{"formula": "orthorhombic AlInLa", "sg": "Pnma, no. 62", "case": "Tl-for-In substitution (Tl_In), 12.5% Tl substitution", "xc": "hybrid DFT (HSE06)", "density of states within about 0.4 eV of the Fermi level [states/eV per atom]": 0.553}
{"formula": "trigonal Pt2Ge", "sg": "P31m, no. 157", "case": "Sb-for-Pt substitution (Sb_Pt) (10-fold site), site fraction 1/18", "xc": "r2SCAN+SOC", "density of states within about 0.4 eV of the Fermi level [states/eV per atom]": 0.323}
{"formula": "tetragonal Al2InTi3", "sg": "P4/mmm, no. 123", "case": "Nb-for-Ti substitution (Nb_Ti) (next to 8 Al and 4 Ti), site fraction 1/12", "xc": "optB88-vdW", "density of states within about 0.4 eV of the Fermi level [states/eV per atom]": 0.830}
{"formula": "TiMo2AlC2", "sg": "P63/mmc", "xc": "hybrid DFT (HSE06)", "remark": "doubtful: the average over energy may be far from the value at the Fermi level itself, and can even change the other way", "density of states within about 0.4 eV of the Fermi level [states/eV per atom]": 0.356}